Simulation summary

## BaPd<sub>2</sub>S<sub>4</sub> in P2<sub>1</sub>/m, neutral vacant sulfur site, 2e site (0.8, 0.25, 0.51), under S-rich conditions
r²SCAN results
energy of formation with atoms fixed at their unrelaxed positions: 1.14 eV
total magnetic moment change ΔM: 0.0 Bohr magnetons

## TeSe<sub>2</sub> in C2, (100) surface plane, outermost layer Se, subsurface Te, from the bulk band edges
HSE06 results
E<sub>vac</sub> − E<sub>VBM</sub>: 5.35 eV

## Ba<sub>2</sub>CoB<sub>6</sub>O<sub>12</sub> in R-3, (01-15) surface plane, outermost layer O, subsurface O and O
r2SCAN+U results
surface relaxation Δz of the outer O atoms (relative to the slab center, outward positive): -0.28 Å

## Ba<sub>2</sub>MgGa<sub>2</sub>P<sub>4</sub> in C2/m
r2SCAN with HSE06 band edges results
E<sub>C</sub> − E<sub>F</sub> at the n-type dopability limit: 0.16 eV

## ordered ZnSe<sub>0.2</sub>S<sub>0.8</sub> in I-4m2, (100) surface plane, outermost layer Zn<sub>5</sub>SeS<sub>4</sub>, subsurface Zn<sub>5</sub>SeS<sub>4</sub>, from the bulk band edges
r²SCAN results
E<sub>vac</sub> − E<sub>VBM</sub>: 6.17 eV

## Mg2Ni3P in R-3m, (01-12) surface, ending in half a plane of NiP over Mg
r²SCAN results
surface energy: 1.49 J/m²

## Ca<sub>5</sub>ZnO<sub>6</sub> in C2/m, vacant zinc site, optimal growth conditions for forming the defect
r2SCAN with HSE06 band edges results
energy of formation for net charge +3 with the electron chemical potential at the VBM: 2.58 eV
energy of formation for net charge +2 with the electron chemical potential at the VBM: 2.92 eV
energy of formation for net charge -1 with the electron chemical potential at the VBM: 4.03 eV
energy of formation for net charge -2 with the electron chemical potential at the VBM: 5.26 eV

## La<sub>2</sub>Ti<sub>2</sub>O<sub>7</sub> in P2<sub>1</sub>, lanthanum self-interstitial
HSE06 results
zero-phonon energy for hole capture at a centre of charge +2: 3.69 eV
E<sub>rel</sub> (h⁺ capture at q = +2): 1.07 eV
mean phonon energy E<sub>ph</sub> for capture of a hole by the +2 charge state: 75 meV
lower bound on the Huang–Rhys factor S for hole capture in charge state +2: 14.3
crossing-point barrier for nonradiative multiphonon hole capture by the center in charge state +2: 1.61 eV
E<sub>em</sub> (radiative h⁺ capture, initial charge +2): 2.62 eV

## monoclinic ZrO<sub>2</sub>, Ti<sub>i</sub> diffusion, 4+ charge state
HSE06 results
migration barrier along [1 0 1]: 2.10 eV

## Sr<sub>3</sub>AlAs<sub>3</sub> in Cmce, (001) surface plane, outermost layer Sr, subsurface 2 Sr
r2SCAN+rVV10 results
surface energy: 0.56 J/m²

## Hg<sub>2</sub>SnSe<sub>4</sub> in I-4, (110) surface plane, outermost layer half a plane of Se, subsurface Hg, from the bulk band edges
HSE06 results
E<sub>vac</sub> − E<sub>VBM</sub>: 5.97 eV

## Ge<sub>3</sub>As<sub>2</sub>P in C2/m
HSE06 results
calculated 1L band gap: 2.31 eV

## Ag<sub>2</sub>MgSiSe<sub>3</sub>S in Cm, hydrogen at an interstitial site
HSE06 results
(+1/-1) thermodynamic transition level above the valence band edge: 1.21 eV
(+1/-1) thermodynamic transition level below the conduction band edge: 0.69 eV

## α-quartz SiO<sub>2</sub> in P3<sub>2</sub>21, arsenic-on-silicon substitution complexed with a vacant silicon site
HSE06 results
remark: As_Si–v_Si(-3) may not be converged; the host may rearrange around v_Si(-2)
pairing energy (> 0 is attractive) for (As<sub>Si</sub>-Va<sub>Si</sub>)[-3] from As<sub>Si</sub>[-1] + Va<sub>Si</sub>[-2]: 2.09 eV

## Cu<sub>2</sub>O in Pn-3m, vacant copper site
HSE06 results
remark: shallow levels aren't counted
minimum stable charge: -1 e

## VCoSi in Pnma, (001) surface plane, outermost layer V, subsurface Si
r²SCAN results
atom-projected moment m of the V atoms closest to the surface: 2.02 Bohr magnetons